Simulation summary

| formula | space group | theory | result | experiment |
|---|---|---|---|---|
| HgSb2 | P-3m1 | r2SCAN+rVV10 | volumetric mass density 8.61 g/cm^3; formation energy ΔEcp relative to the most competing phases 41 meV per atom; atomisation energy per atom 2.07 eV per atom; DOS at EF 0.32 per eV per atom | - |
| CsCu2Ti2Te8 | Cm | r2SCAN+rVV10 | volumetric mass density 5.74 g/cm^3; formation energy ΔEcp relative to the most competing phases 1 meV per atom; atomisation energy per atom 3.60 eV per atom; DOS at EF 0.22 per eV per atom | - |
| Cu5Mg | F-43m | DFT (r2SCAN) | volumetric mass density 7.28 g/cm^3; formation energy ΔEcp relative to the most competing phases 63 meV per atom; atomisation energy per atom 3.53 eV per atom; DOS at EF 0.34 per eV per atom | - |
| C54 TiSi2 | - | DFT (PBEsol) | volumetric mass density 4.18 g/cm^3; formation energy ΔEcp relative to the most competing phases -102 meV per atom; DOS at EF 0.37 per eV per atom | density = 3.9 g/cm³ (orthorhombic) |